Calculated properties

We ran PBEsol on manganese niobium germanide (MnNb₅Ge₂) (space group P4̄m2, tetragonal) and found that its speed of sound (longitudinal, polycrystalline) is 6.082 km/s, its polycrystalline transverse sound velocity is 3.289 km/s and its θ_D^el is 436.3 K. When Pt3Ni4Al7 (space group P4/mmm) is calculated with PBEsol, the bulk modulus B is 184 GPa. When the Ni_Rh defect in RhAsS (space group Pca2₁, orthorhombic) (substituted fraction x = 1/8) is calculated with HSE06 (remark: doubtful), the calculated widest band gap in the vicinity of the Fermi level is 0.543 eV. Experiment gives undoped RhAsS (phase not stated) a band gap of 1.2 eV. We ran OFR2 on the Sb_Bi defect (site 2 of 2) in barium bismuth oxide (BaBiO₃) (space group P1̄, triclinic) (substituted fraction x = 1/6) and found that its DOS near E_F (about ±0.4 eV) is 0.038 states/eV per atom. We ran HSE06 on CdZnTe2 (space group R3m) and found that its calculated widest band gap in the vicinity of the Fermi level is 1.606 eV and its calculated HOMO-LUMO energy gap ΔE_HL is 1.606 eV. We ran r2SCAN on the Br_Te defect in Ag₂GeSeTe₂ (space group Cm, monoclinic) (substituted fraction x = 1/12) and found that its calculated widest band gap in the vicinity of the Fermi level is 0.288 eV and its calculated HOMO-LUMO energy gap ΔE_HL is 0.000 eV. We ran LDA on the ordered Zr₂CTe₀.₅Se₀.₅ (112̄0) surface (space group P6̄m2, hexagonal) (t_film = 5.2 Å) (remark: doubtful: it includes the strain energy of another functional's geometry) and found that its surface energy σ is 2.11 J/m². We ran MACE-MPA-0 (machine-learned potential) on intermetallic ScCoCuIn (space group F4̄3m, cubic) and found that its bulk modulus B is 107 GPa. We ran PBEsol on the intermetallic Co₄PdNi (112̄0) surface (space group P3m1, trigonal) (t_film = 5.1 Å) and found that its E_vac − E_F is 4.61 eV. We ran HSE06 on Li substituting for Zn (site 1 of 5) in MgZn5SSe5 (space group Cm) (1 in 15) (remark: doubtful: a missing or small moment may come from starting with too little spin, or none) and found that its ΔE_sub is 0.96 eV. We ran optB88-vdW on the (010) surface plane of lanthanum cobalt platinum oxide (La₂CoPtO₆) (space group P2₁/c, monoclinic) (t_film = 11.6 Å) and found that its maximum local spin moment is 2.605 Bohr magnetons. We ran r2SCAN+D3(BJ) on the Sn_Ta defect (site 2 of 2) in 4Hb-TaS₂ (space group P6₃/mmc, hexagonal) (substituted fraction x = 1/12) and found that its ΔE_sub is 4.35 eV. We ran r2SCAN+D3(BJ)-ATM on a two-dimensional (2D) nanosheet of SbSeCl (space group C2/m, monoclinic) (4L) and found that its energy of cleavage is 0.23 J/m². When the Sn_Ga defect (site 1 of 2) in indium gallium aluminum nitride (In₂Ga₂Al₃N₇) (space group R3m, rhombohedral) (substituted fraction x = 1/6) is calculated with PBEsol+D3(BJ) (remark: doubtful), the calculated widest band gap in the vicinity of the Fermi level is 0.374 eV. When the intermetallic Ti₃MoCu₂ (110) surface (space group P4/mmm, tetragonal) (t_film = 8.9 Å) is calculated with vdW-DF3-opt1 (remark: doubtful: it includes the strain energy of another functional's geometry), the surface energy σ is 2.18 J/m². We ran r2SCAN+D3(BJ) on a sheet of Hf3Ti2S2Se8 (space group C2/m) (1 layer) and found that its mean NN distance is 2.550 Å, its thickness d from the bottommost to the topmost atom is 3.236 Å, its lattice constant a is 3.658 Å and its b-axis lattice constant is 31.60 Å. When the (100) surface plane of strontium copper oxide (Sr₂Cu₃O₅) (space group Cmmm, orthorhombic) (t_film = 3.9 Å) is calculated with HSE06, the E_vac − E_F is 4.33 eV. When the Rb_Ba defect in barium tungsten oxide (Ba₃W₂O₉) (space group R3̄c, rhombohedral) (substituted fraction x = 1/6) is calculated with r2SCAN+D3(BJ)-ATM (remark: doubtful: it includes the strain energy of another functional's geometry), the ΔE_sub is 5.01 eV. When the Hf_Mg defect in chalcopyrite MgSiP₂ (substituted fraction x = 1/10) is calculated with WC (remark: doubtful: the moment doesn't fit the electron count, so bands are partly filled on this k-mesh), the total magnetic moment per cell is 1.829 Bohr magnetons and the maximum local spin moment is 0.784 Bohr magnetons. We ran LDA on a two-dimensional (2D) nanosheet of Sc₂PTe₂ and found that its DOS near E_F (about ±0.4 eV) is 0.513 states/eV per atom. We ran r2SCAN on the Ag_K defect in potassium copper sulfide (KCuS) (space group P6₃/mmc, hexagonal) (substituted fraction x = 1/8) and found that its lattice constant a is 3.947 Å, its lattice parameter c is 9.382 Å, its avg. dopant–NN distance (12 neighbors) is 3.226 Å and its relative change in mean atomic volume is -1.777 %. We ran PBEsol on a (101̄0) thin film of zirconium copper arsenide (Zr₆CuAs₂) (thickness t ≈ 13 Å (ordered-cell indices), Ti substitution at the outermost Zr sites) and found that its mean NN distance is 2.686 Å, its thickness d from the bottommost to the topmost atom is 10.63 Å and its minimum distance d_min from a substitution site to any atom in the rest of the slab is 2.651 Å. When intermetallic Sr₂MgIn₂ (space group P4/mbm, tetragonal) is calculated with HSE06, the calculated energy gap is 0.00 eV. We ran r2SCAN+rVV10+SOC on the neutral V_La defect in magnesium lanthanum copper silicide (MgLaCu₂Si₂) (space group C2/m, monoclinic) (24-atom supercell, referenced to the pure elements) (remark: doubtful: it includes the strain energy of another functional's geometry) and found that its energy of formation is 4.96 eV.